Relaxed structures from a DFT study of Ti on Hf's site next to a vacancy of Si in HfSiO4 (I41/amd)

They can include metastable forms, forms that only their symmetry keeps from distorting, and reference structures, such as a clean host or a free molecule. Many lattices were held, and may come from another functional. Learned potentials proposed many of the starting structures, and made any amorphous part.

A supercell with the defect (29 Hf, 120 O, 29 Si and 1 Ti atoms, charge -1, net moment 1 μB), relaxed in HSE06:
179
Lattice="9.8718 3.2906 8.9562 3.2906 -9.8718 -8.9562 -3.2906 9.8718 -8.9562" pbc="T T T"
O 0.002 0.327 -16.582
Si 0 1.64 -15.685
O 1.234 -1.704 -15.237
O 1.213 1.645 -14.562
Hf 3.275 1.664 -14.18
O 3.287 -0.42 -13.765
O 0 3.735 -13.104
Si 3.287 -1.614 -12.675
Hf 0 1.64 -12.726
O 2.097 -4.995 -12.335
O 2.077 1.64 -12.266
O 4.502 1.633 -12.276
O 2.074 -1.652 -11.602
O 4.506 -1.644 -11.61
Si 3.29 -5.004 -11.214
Si 3.292 1.628 -11.19
Hf 0.011 4.937 -11.2
O -0.002 0.418 -10.812
O 6.599 0.419 -10.789
O 6.569 2.831 -10.795
O 0.001 2.862 -10.812
O 3.286 -3.761 -10.165
O 3.292 -6.206 -10.135
O 3.297 0.408 -10.115
O 3.297 2.841 -10.108
Si 0 1.64 -9.758
Hf 3.288 -1.689 -9.697
Si 6.588 1.631 -9.704
Hf 3.315 4.925 -9.703
O 5.368 -1.657 -9.295
O 1.207 -1.642 -9.272
O -1.208 4.922 -9.272
O 1.218 4.915 -9.274
O 5.351 4.919 -9.25
O 1.212 1.634 -8.671
O 5.369 -4.937 -8.618
O 5.371 1.625 -8.624
O 7.793 1.636 -8.618
O -1.208 8.24 -8.617
Hf 3.295 -5.027 -8.213
Si 6.581 -1.65 -8.213
Hf 3.311 1.627 -8.212
Si 0.007 4.939 -8.193
Si 6.612 4.908 -8.213
O 3.287 -2.883 -7.824
O 3.291 -0.454 -7.802
O 3.285 3.709 -7.796
O 3.283 6.146 -7.794
O 3.288 -6.919 -7.625
O 6.592 -2.86 -7.129
O 6.57 -0.441 -7.129
O 6.582 3.702 -7.109
O 0.001 3.754 -7.056
O 6.583 6.119 -7.114
O 0.012 6.175 -7.128
Hf 0 1.64 -6.861
Hf 6.577 -4.936 -6.707
Si 3.287 -1.679 -6.732
Hf 6.585 1.635 -6.707
Si 3.29 4.926 -6.72
Hf -0.011 8.276 -6.736
O 2.077 1.633 -6.351
O 2.056 -4.887 -6.281
O 4.517 -4.879 -6.282
O 4.497 1.634 -6.312
O 8.645 1.578 -6.282
O 2.073 8.229 -6.306
O 4.508 8.213 -6.305
O 2.062 -1.672 -5.656
O 4.497 -1.672 -5.642
O 8.665 -1.629 -5.642
O 2.062 4.932 -5.648
O 4.497 4.93 -5.633
O 8.659 4.926 -5.606
Si 3.289 -4.919 -5.225
Hf 6.581 -1.651 -5.229
Si 3.27 1.637 -5.231
Si 9.873 1.618 -5.226
Hf 6.596 4.907 -5.224
Hf 0.001 5.076 -5.226
Si 3.29 8.221 -5.228
O 6.587 -6.142 -4.801
O 6.6 -3.718 -4.803
O 6.562 0.416 -4.803
O -0.003 0.985 -4.826
O 0.005 2.293 -4.825
O 6.575 2.841 -4.801
O 0.012 7.041 -4.81
O 6.585 6.99 -4.809
O 9.876 -3.71 -4.175
O 3.285 0.409 -4.175
O 3.284 2.863 -4.171
O 3.278 -3.714 -4.127
O 9.884 0.413 -4.127
O 9.872 2.836 -4.148
O 3.277 7.005 -4.149
O 3.303 9.438 -4.149
Si 6.598 -4.93 -3.717
Hf 9.863 -1.671 -3.736
Hf 3.299 -1.631 -3.736
Si 6.564 1.629 -3.718
Hf 3.301 4.91 -3.737
Si 6.584 8.185 -3.719
O 1.194 -1.598 -3.378
O 1.194 4.879 -3.377
O 5.369 -1.658 -3.321
O 7.793 -1.644 -3.321
O 5.369 4.937 -3.32
O 7.795 4.93 -3.309
O 5.365 8.214 -2.654
O 5.369 -4.932 -2.647
O 7.798 -4.938 -2.632
O 1.29 1.635 -2.641
O 5.364 1.637 -2.632
O 7.792 1.631 -2.648
O 7.797 8.222 -2.646
Hf 9.937 -4.945 -2.183
Si 6.581 -1.651 -2.237
Hf 3.225 1.644 -2.182
Hf 9.86 1.634 -2.244
Si 6.579 4.942 -2.234
Hf 3.29 8.221 -2.245
O 3.275 -2.868 -1.817
O 9.859 -2.85 -1.842
O 3.303 -0.451 -1.842
O 9.887 -0.434 -1.817
O 3.302 3.74 -1.839
O 3.273 6.152 -1.833
Ti 0 1.64 -1.458
O 6.575 -2.862 -1.154
O 6.587 -0.439 -1.154
O 6.575 3.729 -1.152
O 6.574 6.163 -1.159
O 6.586 10.331 -1.209
Si 9.874 -1.656 -0.748
Si 3.288 -1.645 -0.748
Hf 6.557 1.646 -0.746
Si 3.284 4.94 -0.748
Hf 6.584 8.259 -0.741
O 11.082 -4.954 -0.332
O 2.08 1.653 -0.332
O 4.52 1.652 -0.294
O 8.654 1.655 -0.318
O 4.503 8.228 -0.339
O 8.658 -1.665 0.333
O 11.08 -1.669 0.339
O 4.504 -1.636 0.333
O 4.5 4.945 0.332
O 8.66 4.936 0.286
Hf 6.581 -1.651 0.746
Si 3.26 1.663 0.744
Hf 6.56 4.944 0.744
Hf 6.577 11.598 0.744
Si 9.864 1.632 0.764
O 6.584 9.454 1.133
O 6.589 0.425 1.162
O 6.587 2.862 1.161
O 6.58 7.025 1.154
O 9.86 0.396 1.828
O 3.289 0.451 1.843
O 3.29 2.868 1.847
O 9.87 2.816 1.9
Hf 9.883 -1.706 2.22
Si 6.581 1.645 2.236
Si 6.584 8.25 2.225
O 5.375 4.936 2.645
O 7.795 4.938 2.605
O 5.374 1.641 3.323
O 7.809 1.639 3.308
O 7.81 8.242 3.3
Hf 9.871 1.495 3.73
Si 6.601 4.934 3.725
O 9.86 -0.47 4.146
O 6.587 3.708 4.785
Hf 6.57 1.661 5.219
O 8.678 1.691 5.58
O 8.582 4.935 6.314
Si 9.872 1.702 6.698
O 9.87 2.904 7.777
